DFT results

DFT-LDA predicts that a (100)-oriented tetragonal InNi$_{2}$Sc$_{2}$ surface (P4/mbm) (slab thickness = 3.5 Å) (remark: doubtful: it includes the strain energy of another functional's geometry) has a surface energy γ of 1.71 J/m².

r2SCAN meta-GGA predicts that the (10-10) surface of Sr2Au3Al6 (P-62m) (13.7 Å film) has a surface energy γ of 1.03 J/m².

LAK gives a (11$\bar{2}$0)-oriented rhombohedral AlZnSbTe surface (R3m) (slab thickness = 4.3 Å) (remark: doubtful: it includes the strain energy of another functional's geometry) a surface energy γ of 0.40 J/m².

DFT-LDA gives the (100) surface of Sc2NiIn2Sn4 (Cmmm) (8.5 Å film) (remark: doubtful: it includes the strain energy of another functional's geometry) a surface energy γ of 1.18 J/m².